formula; space group; case; functional; result
wurtzite AlN; -; Cr on the Al site (CrAl), charge q = +1, electron spin 1, symmetry ≈ C_3v; DD-PBE0 on HSE06 geometries; "spin population summed over all Al atoms 0.06 electrons; spin population summed over all Cr atoms 1.99 electrons; spin population summed over all N atoms -0.05 electrons"
α-Al2O3; R-3c; Rh on Al's site, charge +2, spin 1, about C1 symmetry; DD-PBE0 on HSE06 geometries; "spin population summed over all Al atoms 0.01 electrons; spin population summed over all O atoms 0.79 electrons; spin population summed over all Rh atoms 1.20 electrons"